{"formula": "TlIn2GaF6", "sg": "R-3", "xc": "DFT-r2SCAN", "mn* parallel to the (001) plane [mₑ]": 0.58, "c-axis electron effective mass [mₑ]": 0.46}
{"formula": "NaSrTaS4", "sg": "P21/m", "xc": "r²SCAN+rVV10", "effective electron mass in the b direction [mₑ]": 0.66, "electron mass 15° off the c-axis [mₑ]": 0.94, "mn* at 15° to the bc-plane normal [mₑ]": 3.9}
{"formula": "BaCaMgSb2", "sg": "Cmc21", "xc": "r²SCAN+rVV10", "effective electron mass in the a direction [mₑ]": 0.15, "c-axis electron effective mass [mₑ]": 0.66, "effective electron mass in the b direction [mₑ]": 0.85}
{"formula": "BaYGe4N7", "sg": "P63mc", "xc": "DFT-r2SCAN", "mn* parallel to the (001) plane [mₑ]": 0.25, "c-axis electron effective mass [mₑ]": 0.32}
{"formula": "Mg2SBr2", "sg": "R-3m", "xc": "r²SCAN+rVV10", "mn* parallel to the (001) plane [mₑ]": 0.37, "c-axis electron effective mass [mₑ]": 5.4}
{"formula": "Tl2PaI2Cl4", "sg": "C2/m", "xc": "r²SCAN+rVV10", "me* (28° from c*) [mₑ]": 11, "effective electron mass in the b direction [mₑ]": 24}
{"formula": "CmSi3N5", "sg": "P212121", "xc": "DFT-r2SCAN", "effective electron mass in the a direction [mₑ]": 34, "c-axis electron effective mass [mₑ]": 39}
{"formula": "Fr2Pb3O6", "sg": "C2/m", "xc": "DFT-r2SCAN", "electron mass 11° off the c-axis [mₑ]": 1.9, "electron effective mass perpendicular to that direction [mₑ]": 3.0}
{"formula": "C4H12CuN10O2", "sg": "P21/c", "xc": "r²SCAN+rVV10", "effective electron mass at 2° to the a direction [mₑ]": 15}
{"formula": "ZnMn(CO3)2", "sg": "R-3", "xc": "r²SCAN+U", "mn* parallel to the (001) plane [mₑ]": 0.79, "c-axis electron effective mass [mₑ]": 4.3}
{"formula": "SrTaO2N", "sg": "Pmc21", "xc": "DFT-r2SCAN", "effective electron mass in the a direction [mₑ]": 0.62, "effective electron mass in the b direction [mₑ]": 0.73, "c-axis electron effective mass [mₑ]": 0.87}
{"formula": "Cs3HgH5", "sg": "I4/mcm", "xc": "DFT-r2SCAN", "mn* parallel to the (001) plane [mₑ]": 1.4, "c-axis electron effective mass [mₑ]": 0.53}
{"formula": "LaMnN3", "sg": "C2/m", "xc": "DFT-r2SCAN", "me* (15° from c*) [mₑ]": 0.71, "effective electron mass at 15° to the a direction [mₑ]": 1.4, "effective electron mass in the b direction [mₑ]": 1.6}
{"formula": "Sr2Ga2SiO7", "sg": "P21", "xc": "DFT-r2SCAN", "effective electron mass in the b direction [mₑ]": 0.41, "me* (4° from c*) [mₑ]": 0.42, "effective electron mass at 4° to the a direction [mₑ]": 0.46}
{"formula": "GaRhO3", "sg": "Cmc21", "xc": "r²SCAN+rVV10", "effective electron mass in the a direction [mₑ]": 2.5, "c-axis electron effective mass [mₑ]": 4.1, "effective electron mass in the b direction [mₑ]": 6.2}
{"formula": "Ba2Sr(AsO4)2", "sg": "R-3m", "xc": "DFT-r2SCAN", "mn* parallel to the (001) plane [mₑ]": 0.45, "c-axis electron effective mass [mₑ]": 0.42}